{"formula": "reaction Ru(CH3C(O)CHC(CH2)O)(acac)* → Ru(acac)* + CH3C(O)CHC(CH2)O* on Al/Ru-terminated RuAl(110)", "case": "acac: acetylacetonate", "xc": "optB88-vdW//rev-vdW-DF2", "remark": "the same calculation in rev-vdW-DF2 missed its lab check; DFT didn't follow the whole path", "activation barrier from the adsorbed reactant [eV]": 1.27}
{"formula": "SiCl4* → SiCl3* + Cl* step on Co/Si-terminated CoSi(100) carrying 3.2 preadsorbed N,N'-dimethylacetamidinate (Me-amd) ligands per nm²", "case": "1.56 nm² cell, Me-amd: N,N'-dimethylacetamidinate", "xc": "RPBE//rev-vdW-DF2", "remark": "the layer has a lower arrangement that the search missed; the barrier may be too low, as DFT didn't follow the whole path; a lower path may have been missed", "activation barrier from the adsorbed reactant [eV]": 1.58}
{"formula": "Zr(CH3)2* splitting into Zr(CH3)* and CH3* on the (110) facet of D0₂₃-ZrAl3, Al-terminated", "xc": "rev-vdW-DF2", "remark": "this method missed its lab check; the saddle has no imaginary mode on a rigid slab", "activation barrier from the adsorbed reactant [eV]": 0.98}
{"formula": "Al(C2H5)I2* dissociating to AlI2* + C2H5* on Al/Cu-terminated η2 CuAl(001) in the b < c < a axis convention", "xc": "rev-vdW-DF2", "remark": "this method missed its lab check", "activation barrier from the adsorbed reactant [eV]": 0.56, "energy of the transition state relative to the gas-phase reactant [eV]": -1.77}